First-principles data

| Formula | System | Theory | Remark | Result |
|---|---|---|---|---|
| gas-phase ligand exchange MoOF₄ + (CH₃)₂NNH₂ → MoO(CH₃N(CH₃)NH)F₃ + HF | - | transition-state theory with Eckart tunneling on PW6B95-D3(BJ)//ωB97X-D3(BJ) | the same calculation in ωB97M-V missed its lab check on rates; overstated, as the saddle lies below the reactants | common logarithm of the high-pressure limiting rate coefficient in cm³ molecule⁻¹ s⁻¹ at 100 °C -12.0; common logarithm of the high-pressure limiting rate coefficient in cm³ molecule⁻¹ s⁻¹ at 200 °C -12.8; common logarithm of the high-pressure limiting rate coefficient in cm³ molecule⁻¹ s⁻¹ at 300 °C -13.2; common logarithm of the high-pressure limiting rate coefficient in cm³ molecule⁻¹ s⁻¹ at 400 °C -13.5 |
| gas-phase reaction Mo(OH)₂F₄ + H₂O → Mo(OH)₃F₃ + HF | - | transition-state theory with Eckart tunneling on CCSD(T)//ωB97X-D3(BJ) | the same calculation in ωB97M-V missed its lab check on rates; its basis overbinds saddles with such heavy atoms, so the barrier is probably too low | common logarithm of the high-pressure limiting rate coefficient in cm³ molecule⁻¹ s⁻¹ at 100 °C -20.3; common logarithm of the high-pressure limiting rate coefficient in cm³ molecule⁻¹ s⁻¹ at 200 °C -19.0; common logarithm of the high-pressure limiting rate coefficient in cm³ molecule⁻¹ s⁻¹ at 300 °C -18.2; common logarithm of the high-pressure limiting rate coefficient in cm³ molecule⁻¹ s⁻¹ at 400 °C -17.6 |
| the gas-phase protolysis TaI5 + HBr → TaBrI4 + HI | - | transition-state theory with Eckart tunneling on CCSD(T)//ωB97X-D3(BJ) | the same calculation in ωB97M-V missed its lab check on rates; its basis overbinds saddles with such heavy atoms, so the barrier is probably too low | common logarithm of the high-pressure limiting rate coefficient in cm³ molecule⁻¹ s⁻¹ at 100 °C -14.9; common logarithm of the high-pressure limiting rate coefficient in cm³ molecule⁻¹ s⁻¹ at 200 °C -14.5; common logarithm of the high-pressure limiting rate coefficient in cm³ molecule⁻¹ s⁻¹ at 300 °C -14.3; common logarithm of the high-pressure limiting rate coefficient in cm³ molecule⁻¹ s⁻¹ at 400 °C -14.1 |
| the gas-phase reaction Hf(MeCp)2(CH3)2 + Si(O)(OSiH3)2 → Hf(OSi(OSiH3)2(cyclo[C(CH3)CHCHCHCH]))(MeCp)(CH3)2 | second reactant: a molecular model of a silanone, which is an Si=O; surface modeled: silica | transition-state theory with Eckart tunneling on ωB97M-V//ωB97X-D3(BJ) | not checked against measurements; a lower saddle may exist | common logarithm of the high-pressure limiting rate coefficient in cm³ molecule⁻¹ s⁻¹ at 100 °C -20.7; common logarithm of the high-pressure limiting rate coefficient in cm³ molecule⁻¹ s⁻¹ at 200 °C -20.1; common logarithm of the high-pressure limiting rate coefficient in cm³ molecule⁻¹ s⁻¹ at 300 °C -19.7; common logarithm of the high-pressure limiting rate coefficient in cm³ molecule⁻¹ s⁻¹ at 400 °C -19.4 |
| gas-phase oxidative addition Ru(acac)2(CO) + HI → RuH(acac)2I(CO) | acac: acetylacetonate | transition-state theory with Eckart tunneling on r2SCAN-D4//ωB97X-D3(BJ) | the same calculation in ωB97M-V missed its lab check on rates; may be far slower at low pressure | common logarithm of the high-pressure limiting rate coefficient in cm³ molecule⁻¹ s⁻¹ at 100 °C -12.9; common logarithm of the high-pressure limiting rate coefficient in cm³ molecule⁻¹ s⁻¹ at 200 °C -13.1; common logarithm of the high-pressure limiting rate coefficient in cm³ molecule⁻¹ s⁻¹ at 300 °C -13.2; common logarithm of the high-pressure limiting rate coefficient in cm³ molecule⁻¹ s⁻¹ at 400 °C -13.3 |
| ligand redistribution RuOF₄(g) + Zn(C₂H₅)₂(g) → RuO(C₂H₅)F₃(g) + Zn(C₂H₅)F(g) | - | transition-state theory with Eckart tunneling on r2SCAN-D4//ωB97X-D3(BJ) (ωB97X-V for some structures) | not checked against measurements; a lower saddle may exist; overstated, as the saddle lies below the reactants | common logarithm of the high-pressure limiting rate coefficient in cm³ molecule⁻¹ s⁻¹ at 100 °C -10.7; common logarithm of the high-pressure limiting rate coefficient in cm³ molecule⁻¹ s⁻¹ at 200 °C -11.6; common logarithm of the high-pressure limiting rate coefficient in cm³ molecule⁻¹ s⁻¹ at 300 °C -12.2; common logarithm of the high-pressure limiting rate coefficient in cm³ molecule⁻¹ s⁻¹ at 400 °C -12.6 |
| protonolysis channel of the gas-phase HfF₄ + CH₃C(O)OH reaction leading to Hf(CH₃C(O)O)F₃ + HF | - | transition-state theory with Eckart tunneling on PW6B95-D3(BJ)//ωB97X-D3(BJ) | the same calculation in ωB97M-V missed its lab check on rates; overstated, as the saddle lies below the reactants | common logarithm of the high-pressure limiting rate coefficient in cm³ molecule⁻¹ s⁻¹ at 100 °C -11.6; common logarithm of the high-pressure limiting rate coefficient in cm³ molecule⁻¹ s⁻¹ at 200 °C -12.2; common logarithm of the high-pressure limiting rate coefficient in cm³ molecule⁻¹ s⁻¹ at 300 °C -12.6; common logarithm of the high-pressure limiting rate coefficient in cm³ molecule⁻¹ s⁻¹ at 400 °C -12.8 |
| oxidative addition of CH₃CH₂I to Ir(C₂H₄)(acac) in the gas phase, giving Ir(C₂H₄)(C₂H₅)(acac)I | acac: acetylacetonate | transition-state theory with Eckart tunneling on r2SCAN-D4//ωB97X-D3(BJ) | the same calculation in ωB97M-V missed its lab check on rates; overstated, as the saddle lies below the reactants; may be far slower at low pressure; backside and radical paths weren't searched | common logarithm of the high-pressure limiting rate coefficient in cm³ molecule⁻¹ s⁻¹ at 100 °C -9.7; common logarithm of the high-pressure limiting rate coefficient in cm³ molecule⁻¹ s⁻¹ at 200 °C -9.7; common logarithm of the high-pressure limiting rate coefficient in cm³ molecule⁻¹ s⁻¹ at 300 °C -10.4; common logarithm of the high-pressure limiting rate coefficient in cm³ molecule⁻¹ s⁻¹ at 400 °C -11.1 |
| ligand redistribution SnHCl(g) + SiH₄(g) → SnH₂(g) + SiH₃Cl(g) | - | transition-state theory with Eckart tunneling on ωB97M-V//ωB97X-D3(BJ) | not checked against measurements | common logarithm of the high-pressure limiting rate coefficient in cm³ molecule⁻¹ s⁻¹ at 100 °C -23.2; common logarithm of the high-pressure limiting rate coefficient in cm³ molecule⁻¹ s⁻¹ at 200 °C -21.0; common logarithm of the high-pressure limiting rate coefficient in cm³ molecule⁻¹ s⁻¹ at 300 °C -19.5; common logarithm of the high-pressure limiting rate coefficient in cm³ molecule⁻¹ s⁻¹ at 400 °C -18.5 |
| gas-phase protolysis Ir(acac)3 + CH3OH → Ir(CH3O)(acac)2 + Hacac | Hacac: acetylacetone (enol), acac: acetylacetonate | transition-state theory with Eckart tunneling on ωB97M-V//ωB97X-D3(BJ) | this method missed its lab check on rates; in ωB97M-V at 300 °C it's limited by the products' separation, so only an upper bound | common logarithm of the high-pressure limiting rate coefficient in cm³ molecule⁻¹ s⁻¹ at 100 °C -31.2; common logarithm of the high-pressure limiting rate coefficient in cm³ molecule⁻¹ s⁻¹ at 200 °C -26.0; common logarithm of the high-pressure limiting rate coefficient in cm³ molecule⁻¹ s⁻¹ at 300 °C -22.6; common logarithm of the high-pressure limiting rate coefficient in cm³ molecule⁻¹ s⁻¹ at 400 °C -20.7 |
| the gas-phase abstraction Rh(MeCp)(chd) + OH → Rh(cyclo[CH2CHCHCHCHCH])(MeCp) + H2O | chd: 1,3-cyclohexadiene | transition-state theory with Eckart tunneling on PBE0-D3(BJ)//ωB97X-D3(BJ) | not checked against measurements; in ωB97M-V at 300 °C it's limited by collisions, so only an upper bound; part of the path wasn't followed, so the barrier may be higher; overstated, as the saddle lies below the reactants | common logarithm of the high-pressure limiting rate coefficient in cm³ molecule⁻¹ s⁻¹ at 100 °C -9.3; common logarithm of the high-pressure limiting rate coefficient in cm³ molecule⁻¹ s⁻¹ at 200 °C -9.2; common logarithm of the high-pressure limiting rate coefficient in cm³ molecule⁻¹ s⁻¹ at 300 °C -9.2; common logarithm of the high-pressure limiting rate coefficient in cm³ molecule⁻¹ s⁻¹ at 400 °C -9.2 |
| the gas-phase protolysis RuOF4 + H2O2 → RuO(OOH)F3 + HF | - | transition-state theory with Eckart tunneling on r2SCAN-D4//ωB97X-D3(BJ) | the same calculation in ωB97M-V missed its lab check on rates | common logarithm of the high-pressure limiting rate coefficient in cm³ molecule⁻¹ s⁻¹ at 100 °C -11.5; common logarithm of the high-pressure limiting rate coefficient in cm³ molecule⁻¹ s⁻¹ at 200 °C -12.0; common logarithm of the high-pressure limiting rate coefficient in cm³ molecule⁻¹ s⁻¹ at 300 °C -12.4; common logarithm of the high-pressure limiting rate coefficient in cm³ molecule⁻¹ s⁻¹ at 400 °C -12.6 |
| gas-phase reaction SiH₃F + H₂ → SiH₄ + HF | - | transition-state theory with Eckart tunneling on r2SCAN-D4//ωB97X-D3(BJ) | the same calculation in ωB97M-V missed its lab check on rates | common logarithm of the high-pressure limiting rate coefficient in cm³ molecule⁻¹ s⁻¹ at 100 °C -43.4; common logarithm of the high-pressure limiting rate coefficient in cm³ molecule⁻¹ s⁻¹ at 200 °C -36.7; common logarithm of the high-pressure limiting rate coefficient in cm³ molecule⁻¹ s⁻¹ at 300 °C -32.3; common logarithm of the high-pressure limiting rate coefficient in cm³ molecule⁻¹ s⁻¹ at 400 °C -29.1 |
| gas-phase formation of Nb(SiCl₃)Br₄ and HBr from NbBr₅ and SiHCl₃ by silylation | - | transition-state theory with Eckart tunneling on r2SCAN-D4//ωB97X-D3(BJ) | not checked against measurements | common logarithm of the high-pressure limiting rate coefficient in cm³ molecule⁻¹ s⁻¹ at 100 °C -32.5; common logarithm of the high-pressure limiting rate coefficient in cm³ molecule⁻¹ s⁻¹ at 200 °C -29.0; common logarithm of the high-pressure limiting rate coefficient in cm³ molecule⁻¹ s⁻¹ at 300 °C -26.7; common logarithm of the high-pressure limiting rate coefficient in cm³ molecule⁻¹ s⁻¹ at 400 °C -25.0 |
| the gas-phase protolysis Ti(NH2)Br3 + NH3 → Ti(NH2)2Br2 + HBr | - | transition-state theory with Eckart tunneling on r2SCAN-D4//ωB97X-D3(BJ) | the same calculation in ωB97M-V missed its lab check on rates | common logarithm of the high-pressure limiting rate coefficient in cm³ molecule⁻¹ s⁻¹ at 100 °C -20.7; common logarithm of the high-pressure limiting rate coefficient in cm³ molecule⁻¹ s⁻¹ at 200 °C -19.2; common logarithm of the high-pressure limiting rate coefficient in cm³ molecule⁻¹ s⁻¹ at 300 °C -18.3; common logarithm of the high-pressure limiting rate coefficient in cm³ molecule⁻¹ s⁻¹ at 400 °C -17.6 |
| ligand redistribution WCl₆(g) + GeH₄(g) → WHCl₅(g) + GeH₃Cl(g) | - | transition-state theory with Eckart tunneling on CCSD(T)//ωB97X-D3(BJ) | not checked against measurements; part of the path wasn't followed, so the barrier may be higher; its basis overbinds saddles with such heavy atoms, so the barrier is probably too low | common logarithm of the high-pressure limiting rate coefficient in cm³ molecule⁻¹ s⁻¹ at 100 °C -26.0; common logarithm of the high-pressure limiting rate coefficient in cm³ molecule⁻¹ s⁻¹ at 200 °C -23.1; common logarithm of the high-pressure limiting rate coefficient in cm³ molecule⁻¹ s⁻¹ at 300 °C -21.2; common logarithm of the high-pressure limiting rate coefficient in cm³ molecule⁻¹ s⁻¹ at 400 °C -19.8 |
| gas-phase reaction Pt(CH₃)₂(CO)₂ + N₂H₄ → Pt(NH₂NH)(CH₃)(CO)₂ + CH₄ | - | transition-state theory with Eckart tunneling on ωB97M-V//ωB97X-D3(BJ) | this method missed its lab check on rates | common logarithm of the high-pressure limiting rate coefficient in cm³ molecule⁻¹ s⁻¹ at 100 °C -38.8; common logarithm of the high-pressure limiting rate coefficient in cm³ molecule⁻¹ s⁻¹ at 200 °C -33.9; common logarithm of the high-pressure limiting rate coefficient in cm³ molecule⁻¹ s⁻¹ at 300 °C -30.5; common logarithm of the high-pressure limiting rate coefficient in cm³ molecule⁻¹ s⁻¹ at 400 °C -28.0 |
| gas-phase reaction GaClF₂ + HCl → GaCl₂F + HF | - | transition-state theory with Eckart tunneling on CCSD(T)//ωB97X-D3(BJ) | the same calculation in ωB97M-V missed its lab check on rates; overstated, as the saddle lies below the reactants; its basis overbinds saddles with such heavy atoms, so the barrier is probably too low | common logarithm of the high-pressure limiting rate coefficient in cm³ molecule⁻¹ s⁻¹ at 100 °C -10.1; common logarithm of the high-pressure limiting rate coefficient in cm³ molecule⁻¹ s⁻¹ at 200 °C -10.6; common logarithm of the high-pressure limiting rate coefficient in cm³ molecule⁻¹ s⁻¹ at 300 °C -11.0; common logarithm of the high-pressure limiting rate coefficient in cm³ molecule⁻¹ s⁻¹ at 400 °C -11.2 |
| gas-phase ligand exchange Co(Me-amd)2 + Al(CH3)3 → Co(Me-amd)(CH3) + Al(Me-amd)(CH3)2 | Me-amd: N,N'-dimethylacetamidinate | transition-state theory with Eckart tunneling on ωB97M-V//ωB97X-D3(BJ) | not checked against measurements; in ωB97M-V at 300 °C it's limited by collisions, so only an upper bound; overstated, as the saddle lies below the reactants | common logarithm of the high-pressure limiting rate coefficient in cm³ molecule⁻¹ s⁻¹ at 100 °C -9.5; common logarithm of the high-pressure limiting rate coefficient in cm³ molecule⁻¹ s⁻¹ at 200 °C -9.5; common logarithm of the high-pressure limiting rate coefficient in cm³ molecule⁻¹ s⁻¹ at 300 °C -9.7; common logarithm of the high-pressure limiting rate coefficient in cm³ molecule⁻¹ s⁻¹ at 400 °C -10.2 |
| gas-phase ligand exchange Hf(N(CH₃)₂)4 + SiH₂I₂ → Hf(N(CH₃)₂)3I + SiH₂IN(CH₃)₂ | - | transition-state theory with Eckart tunneling on r2SCAN-D4//ωB97X-D3(BJ) | not checked against measurements; overstated, as the saddle lies below the reactants | common logarithm of the high-pressure limiting rate coefficient in cm³ molecule⁻¹ s⁻¹ at 100 °C -15.4; common logarithm of the high-pressure limiting rate coefficient in cm³ molecule⁻¹ s⁻¹ at 200 °C -15.8; common logarithm of the high-pressure limiting rate coefficient in cm³ molecule⁻¹ s⁻¹ at 300 °C -16.0; common logarithm of the high-pressure limiting rate coefficient in cm³ molecule⁻¹ s⁻¹ at 400 °C -16.2 |
| gas-phase reaction WCl₄F + HF → WCl₃F₂ + HCl | - | transition-state theory with Eckart tunneling on CCSD(T)//ωB97X-D3(BJ) | the same calculation in ωB97M-V missed its lab check on rates; strong spin-orbit coupling is left out; its basis overbinds saddles with such heavy atoms, so the barrier is probably too low | common logarithm of the high-pressure limiting rate coefficient in cm³ molecule⁻¹ s⁻¹ at 100 °C -14.2; common logarithm of the high-pressure limiting rate coefficient in cm³ molecule⁻¹ s⁻¹ at 200 °C -13.9; common logarithm of the high-pressure limiting rate coefficient in cm³ molecule⁻¹ s⁻¹ at 300 °C -13.8; common logarithm of the high-pressure limiting rate coefficient in cm³ molecule⁻¹ s⁻¹ at 400 °C -13.6 |
| the gas-phase oxidative addition CuCp + HCl → CuHCpCl | - | transition-state theory with Eckart tunneling on ωB97M-V//ωB97X-D3(BJ) | this method missed its lab check on rates; needs a change of spin, so may be far slower; may be far slower at low pressure; a path in another spin may be far faster | log10 k_HPL (triplet pathway, T = 100 °C, k in cm³/molecule/s) -33.7; log10 k_HPL (triplet pathway, T = 200 °C, k in cm³/molecule/s) -29.0; log10 k_HPL (triplet pathway, T = 300 °C, k in cm³/molecule/s) -25.9; log10 k_HPL (triplet pathway, T = 400 °C, k in cm³/molecule/s) -23.7 |
| oxidative addition reaction CuI + CH₄ → CuH(CH₃)I in the gas phase | - | transition-state theory with Eckart tunneling on PBE0-D3(BJ)//ωB97X-D3(BJ) | the same calculation in ωB97M-V missed its lab check on rates; needs a change of spin, so may be far slower; may be far slower at low pressure; a path in another spin may be far faster | log10 k_HPL (triplet pathway, T = 100 °C, k in cm³/molecule/s) -56.1; log10 k_HPL (triplet pathway, T = 200 °C, k in cm³/molecule/s) -46.5; log10 k_HPL (triplet pathway, T = 300 °C, k in cm³/molecule/s) -40.1; log10 k_HPL (triplet pathway, T = 400 °C, k in cm³/molecule/s) -35.6 |
| the gas-phase silylation Cu(iPr-amd) + SiHCl3 → Cu(SiCl3) + HiPr-amd | HiPr-amd: N,N'-diisopropylacetamidine, iPr-amd: N,N'-diisopropylacetamidinate | transition-state theory with Eckart tunneling on PBE0-D3(BJ)//ωB97X-D3(BJ) | not checked against measurements; overstated, as the saddle lies below the reactants; the pair may be trapped as a complex | common logarithm of the high-pressure limiting rate coefficient in cm³ molecule⁻¹ s⁻¹ at 100 °C -9.6; common logarithm of the high-pressure limiting rate coefficient in cm³ molecule⁻¹ s⁻¹ at 200 °C -9.9; common logarithm of the high-pressure limiting rate coefficient in cm³ molecule⁻¹ s⁻¹ at 300 °C -10.7; common logarithm of the high-pressure limiting rate coefficient in cm³ molecule⁻¹ s⁻¹ at 400 °C -11.4 |